Computed values

r2SCAN+rVV10 gives Fe₂Sr₈P₂S₇ in C2/m, monoclinic a maximum magnetic moment on an individual atom of 2.97 Bohr magnetons, a net magnetization of 0.00 T, an abs((N_↑ − N_↓)/(N_↑ + N_↓)) at EF of 0.0 % and an E(lowest non-FM order) − E(FM) of -223 meV per magnetic atom.
GGA-PBE predicts that Mn₂TeO₆ in P3̄1c, trigonal has a maximum magnetic moment on an individual atom of 3.13 Bohr magnetons and a net magnetization of 0.72 T.
r²SCAN predicts that Sn₅Ni₂Sr₁₂ in P6̄, hexagonal has a maximum magnetic moment on an individual atom of 0.17 Bohr magnetons, a net magnetization of 0.01 T, an abs((N_↑ − N_↓)/(N_↑ + N_↓)) at EF of 49 % and an E(lowest non-FM order) − E(FM) of 2 meV per magnetic atom.
PBE+U predicts that Fe2F7 in Imma has a maximum magnetic moment on an individual atom of 4.02 Bohr magnetons, a net magnetization of 0.08 T and an E(lowest non-FM order) − E(FM) of -62 meV per magnetic atom.
GGA-PBE gives B1 GdAs a maximum magnetic moment on an individual atom of 6.94 Bohr magnetons, a net magnetization of 1.59 T, an abs((N_↑ − N_↓)/(N_↑ + N_↓)) at EF of 49 % and an E(lowest non-FM order) − E(FM) of 1 meV per magnetic atom.
r²SCAN gives MnZn₂CdS₄ in P3m1, trigonal a maximum magnetic moment on an individual atom of 4.15 Bohr magnetons, a net magnetization of 0.00 T and an E(lowest non-FM order) − E(FM) of -106 meV per magnetic atom.
r²SCAN gives Mn₃Li₂O₅ in C2/m, monoclinic a maximum magnetic moment on an individual atom of 3.64 Bohr magnetons, a net magnetization of 0.00 T, an abs((N_↑ − N_↓)/(N_↑ + N_↓)) at EF of 0.0 % and an E(lowest non-FM order) − E(FM) of -32 meV per magnetic atom.
r²SCAN predicts that SnAu₂Mn₆ in I4/mmm, tetragonal has a maximum magnetic moment on an individual atom of 4.04 Bohr magnetons, a net magnetization of 0.00 T, an abs((N_↑ − N_↓)/(N_↑ + N_↓)) at EF of 0.0 % and an E(lowest non-FM order) − E(FM) of -269.6 meV per magnetic atom.